With hybrid DFT (HSE06), we obtain for a Be atom occupying a C lattice site (Be_C) in 4H-silicon carbide (on the quasi-cubic site of C, net spin 2 μB at charge 0 and 1 μB at charge -1) (remark: the same atoms are lower as another defect; the spin is unsure; the carrier changes its orbital on the way; such barriers missed their lab check, and real ones can be far lower) a Marcus capture barrier (electron capture at charge 0) of 0.64 eV and a Marcus capture barrier (hole capture at charge -1) of 0.86 eV.
Calculations on the reaction Ru(tmm)(CO)3 → Ru(tmm)(CO)2* + CO* (with further changes of bonds; Ru(tmm)(CO)3 = tricarbonyl(trimethylenemethane)ruthenium) on pristine NiSi(010) in the Pnma setting, where b is the smallest lattice parameter (1.13 nm² cell) with r2SCAN+rVV10 (remark: this method missed its lab check on barriers; a lower, reacted state exists; the adsorbed molecule has a nearly broken bond; the slab has a lower form) yield an activation barrier (from the adsorbed state) of 0.51 eV.
Calculations on substitutional Bi on the Ta site in amorphous TaN (mean over sites) with DFT (r2SCAN) (remark: not checked against measurements; a learned potential made the glass) yield a substitution energy (against bulk Bi and bulk Ta) of 4.92 eV.
With HSE06 on r2SCAN geometries, we obtain for an O atom (bonded to 1 In, 1 Ga and 2 Zn; 3.09 Å from the defect) at an O vacancy (charge 0; the missing O was bonded to 1 In, 1 Ga and 2 Zn; nearest metals Ga at 1.5 Å, Zn at 1.7 Å, In at 2.3 Å, Zn at 2.6 Å and Zn at 3.3 Å) in amorphous InGaZnO4 (remark: such values missed their lab check; a learned potential made the glass) a quadrupole coupling C_Q of ¹⁷O of 2.39 MHz.
With scalar-relativistic ωB97M-V, we obtain for an isolated Ar⁰–Kr⁰ atom pair (lowest electronic state found, head-on collision, by centre-of-mass energy) (remark: the same calculation in r2SCAN missed its lab check on noble gases' repulsion below 80 eV) a distance of closest approach (at 1000 eV) of 0.537 Å and a distance of closest approach (at 3000 eV) of 0.3622 Å.
Calculations on the gas-phase dissociative electron attachment e⁻ + NiCpH → NiH + Cp⁻ with r2SCAN-D4//ωB97X-D3(BJ) (remark: not checked against measurements) yield a thermochemical threshold energy at 0 K of 1.40 eV.
With PBE0-D3(BJ)/SMD//B3LYP-D4 with no outer waters, we obtain for [Cr(H₂O)₆]^3+ + H₂PO₄^- <=> [Cr(H₂PO₄)(H₂O)₅]^2+ + H₂O (aqueous) (ligand, in any protonation state: phosphate) (remark: the same calculation in ωB97M-V/SMD missed its lab check; the method's mean absolute error on like measurements is 8.8 log units) a log10 of the binding constant at 25 °C of 12.0.
With rev-vdW-DF2, we obtain for the reaction RhCp(CO)2* → Rh(cyclo[CCHCHCHCH])(CO)2* + H* on Rh(111) (remark: this method missed its lab check; it probably has a faster way to split) an activation barrier from the adsorbed reactant of 0.53 eV and an energy of the transition state relative to the gas-phase reactant of -2.64 eV.
With r2SCAN + T-matrix and Boltzmann transport, we obtain for a Ge atom occupying a Zn lattice site (Ge_Zn) in wurtzite zinc oxide (P6₃mc, #186) (charge +2, no free-carrier scattering, 1e20 defects/cm³) (remark: this method missed its lab check on dopants that give free carriers; the defect's scattering is probably a little low) a mean phonon-defect scattering rate from the force-constant change alone (1.5 THz) of 1.3 ns⁻¹, a mean phonon-defect scattering rate from the force-constant change alone (2 THz) of 4.4 ns⁻¹, a mean phonon-defect scattering rate from the force-constant change alone (3 THz) of 42 ns⁻¹ and a mean phonon-defect scattering rate from the force-constant change alone (4 THz) of 51 ns⁻¹.
With CCSD(T)//ωB97X-D3(BJ), we obtain for the polar dissociation of an isolated AlFBr₂ molecule to AlFBr⁺ and Br⁻ by electron impact (remark: not checked against measurements) a thermochemical threshold energy at 0 K of 8.99 eV.
Calculations on the reaction O-H* + MoOCl4 → O-MoOCl3* + HCl on a-WO₃ with 4.1 OH/nm² (W native oxide model) (1.46 nm² cell) with r2SCAN+rVV10 (remark: one patch of a glass that a learned potential made; the saddle may be that of another motion) yield a Bader charge of the reacting H atom at the transition state of 0.40 e, a Bader charge of the reacting Mo atom at the transition state of 2.50 e and a Bader charge of the reacting Cl atom at the transition state of -0.42 e.
Calculations on Bi-substituted SiGe (F-43m, 1.56% Bi occupancy on the Si site, 3.7×10²⁰ cm⁻³) (ordered alloy, periodic array of neutral dopants, at the undoped r2SCAN lattice, no spin-orbit coupling) with TASK on r2SCAN geometries (remark: the same calculation in HSE06 missed its lab check) yield a calculated change in the band gap on doping (between the host-like band edges) of -0.045 eV.